Computed values

- SiS2(010) on a Sr3Sn2O7(100) substrate: r2SCAN+rVV10 work of separation 0.270 J/m2, shortest nearest-neighbour distance across the interface 3.27 angstrom, interfacial dipole energy -0.180 eV
- CoB(110) on a MgO(100) substrate: r2SCAN+rVV10 (remark: this method failed a lab check: work of separation) work of separation 1.16 J/m2
- NbRh3(110) on a monoclinic Al2O3(100) substrate: r2SCAN+rVV10 (remark: this method failed a lab check: work of separation) work of separation 1.28 J/m2
- cubic GeTe(100) on a NiO(100) substrate: r2SCAN+rVV10 work of separation 0.967 J/m2, shortest nearest-neighbour distance across the interface 2.61 angstrom, interfacial dipole energy -0.288 eV
- Na(110) on a HoHg(110) substrate: r2SCAN+rVV10 work of separation 0.953 J/m2, shortest nearest-neighbour distance across the interface 3.21 angstrom, ΔΦ (film relative to the substrate) -0.896 eV
- Sn(110) on a Rh(110) substrate, fit 2: r2SCAN+rVV10 work of separation 3.93 J/m2, shortest nearest-neighbour distance across the interface 2.58 angstrom, ΔΦ (film relative to the substrate) -0.0330 eV
- RbErO2(0001) on a trigonal La2O3(0001) substrate: r2SCAN+rVV10 work of separation 0.201 J/m2, shortest nearest-neighbour distance across the interface 3.34 angstrom, interfacial dipole energy -0.428 eV
- TaAs(101) on a SiSe2(010) substrate, fit 2: r2SCAN+rVV10 (remark: this method failed a lab check: work of separation) work of separation 0.464 J/m2